DFT results

Within r²SCAN+rVV10, the (110) surface of ZnIn2Te4 (space group I-4) (remark: may be polar) is found to have a surface energy of 0.54 J/m2.

The (101) surface plane of AgSbTe (space group C2/m) was studied in r²SCAN+rVV10 (remark: perhaps lowered by a distortion), where its surface energy equals 0.36 J/m2.

The (332) surface of Ta2Si (space group I4/mcm) was studied in r2SCAN, where its surface energy equals 2.77 J/m2.

The (010) surface plane of LiVMoO$_6$ (space group Cm) was studied in r2SCAN, where its surface energy equals 0.54 J/m2.

The (100) surface plane of Cs$_2$ZrBi$_2$ (space group Ibam) was studied in r2SCAN, where its surface energy equals 0.18 J/m2.

The (130) surface of Hf3MnN (space group Cmcm) was studied in r2SCAN, where its surface energy equals 1.87 J/m2.

Within r2SCAN, the (0001) surface plane of K$_2$LiAlH$_6$ (space group R$\bar{3}$m) is found to have a surface energy of 0.50 J/m2.

Within r2SCAN, the (100) surface plane of LiAgO$_2$ (space group P2$_1$/c) is found to have a surface energy of 0.92 J/m2.